Calculated properties

MACE-MPA-0 (machine-learned potential) run on Zn4Mg3O7 (C2/m), neutral missing Zn atom (site 1 of 2), 42-atom supercell, referenced to the pure elements finished: formation energy = 2.29 eV
GGA-PBEsol run on MgZn3O4 (Pm), N substituting for O (site 4 of 4), 12.5% N finished: net spin moment of the cell = 0.955 μB, largest spin moment on one atom = 0.351 μB
r2SCAN+D3(BJ)-ATM run on Zn3MgS2Te2 (Pm), neutral Mg-on-Zn antisite defect (site 1 of 3), 32 atoms/cell finished: computed widest gap near the Fermi level = 1.330 eV, computed gap between filled and empty levels = 1.330 eV
rVV10 run on MoNbSe4 (C2/m), 2D sheet, 1-layer slab finished: cleavage energy = 0.49 J/m2
DFT-LDA run on CaHfO3 (calcium hafnium oxide) (R-3), (11-20) face, thickness t = 11.0 Å finished: ionization energy = 6.41 eV
Stillinger-Weber (force field) run on Cd4ZnSe5 (R3m) finished: volume = 26.6 Å³/atom
HSE run on Sn2NiPd9 (P4/mmm), Al substituting for Sn, 1 of 4 replaced finished: density of states within about 0.4 eV of the Fermi level = 0.465 states/eV per atom, spin polarisation near the Fermi level = -23.76 %, largest spin moment on one atom = 1.457 μB
SG4 run on In4AuPd15 (P4/mmm), neutral missing In atom (site 1 of 2), 40 atoms/cell finished: density of states within about 0.4 eV of the Fermi level = 0.923 states/eV per atom
HSE run on LuNbO4 (lutetium orthoniobate) (C2/m), (110) face, thickness t = 11.3 Å finished: surface energy = 0.61 J/m2
DFT-LDA run on CaAsSe3 (P1), S substituting for As (site 1 of 2), 1 of 6 replaced (remark: doubtful: the moment doesn't fit the electron count, so bands are partly filled on this k-mesh) finished: net spin moment of the cell = 0.559 μB, largest spin moment on one atom = 0.160 μB
HSE12 run on BaIrGa2 (R-3m) finished: computed band gap = 0.00 eV
r²SCAN run on enargite-type copper selenophosphate, Sn substituting for Cu (site 1 of 2), 1 of 12 replaced finished: computed gap between filled and empty levels = 0.000 eV
M06-2X run on Mg2HgZn2Se5 (Cm) finished: computed widest gap near the Fermi level = 4.085 eV, computed gap between filled and empty levels = 4.085 eV
r²SCAN run on Cd3Pb4S7 (Cm), neutral interstitial H atom, 42-atom supercell, referenced to the pure elements finished: formation energy = 1.70 eV
HSE run on CuCr3TiTe8 (R3m) finished: volume = 26.5 Å³/atom
r2SCAN+SOC run on ZrTiZn4Al10 (P-1) finished: density of states within about 0.4 eV of the Fermi level = 0.308 states/eV per atom
AM05 run on Li2Na3SbO5 (Cm) finished: mean electron effective mass = 0.41 m_e
HSE12 run on CrAsSe (P2_13) finished: computed band gap = 1.98 eV
r2SCAN+D3(BJ) run on AgSCO3F3 (R-3), sheet, 2 layers finished: mean electron effective mass = 0.83 m_e
DFT-LDA run on Si8Ge3Sn5 (P1), neutral missing Ge atom (next to 1 Si and 3 Sn), 32-atom supercell, referenced to the pure elements (remark: doubtful: it includes the strain energy of another functional's geometry) finished: formation energy = 1.95 eV
r²SCAN run on SrBi2O4 (C2/m), Ru substituting for Bi (site 2 of 2), 1 in 8 finished: net spin moment of the cell = 1 μB, largest spin moment on one atom = 0.585 μB
optB86b-vdW run on NbTaC(11-20) surface (P3m1), thickness t = 6.2 Å finished: work function = 3.75 eV
DFT-LDA run on AlCu2Ca (P6_3/mmc) (remark: doubtful) finished: density of states within about 0.4 eV of the Fermi level = 0.461 states/eV per atom
mBEEF run on LaMg8(110) surface (I4/mmm), thickness t = 13.6 Å finished: work function = 3.51 eV